Simulation summary

MgSnGe2Sb4 [Cm]
functional: PET-MAD-S 1.6 (machine-learned potential)
remark: without LO-TO splitting
highest phonon wavenumber at q = 0 (without LO–TO splitting): 223 cm⁻¹

Sr2NF [R-3m]
functional: PET-MAD-S 1.6 (machine-learned potential)
heat of formation: -2.1 eV atom⁻¹

ZnMg2O3 [P3m1], -1.6% isotropic strain within the (0001) plane
functional: r²SCAN
calculated electronic band gap: 2.5 eV

Sn4S3Se [Cmmm]
functional: PBEsol
calculated density: 5.555 g cm⁻³
mean nearest-neighbour (NN) spacing: 2.876 Å
lattice parameter a: 8.191 Å
unit cell dimension b: 11.58 Å
c-axis lattice parameter: 4.096 Å
⟨d⟩ from the Sn site to its 6 NNs: 2.896 Å

TaAlO4 [Cmc21], ε_[001] = -1.5%, uniaxial
functional: PBE
lattice parameter a: 3.644 Å
unit cell dimension b: 16.16 Å
c-axis lattice parameter: 4.950 Å
calculated density: 6.199 g cm⁻³
mean nearest-neighbour (NN) spacing: 1.848 Å
shortest bond length from O to its first coordination sphere: 1.806 Å
lab value: unstrained TaAlO4 (alumotantite, Pbcn): density = 7.47 g/cm³

AlAuZnO4 [R3m]
functional: PBE
remark: doubtful: it includes the strain energy of another functional's geometry
heat of formation: -1.3 eV atom⁻¹

RuWO5 [I4mm]
functional: PBEsol
mean density of states in a window of roughly ±0.2 eV centred on E_F: 0.586 states/eV per atom
spin polarisation in the vicinity of the Fermi level: -9.71 %
largest atomic spin magnetic moment: 0.383 μ_B

Mo2W2SSe7 [P3m1]
functional: PBE+D3(BJ)
heat of formation: -0.7 eV atom⁻¹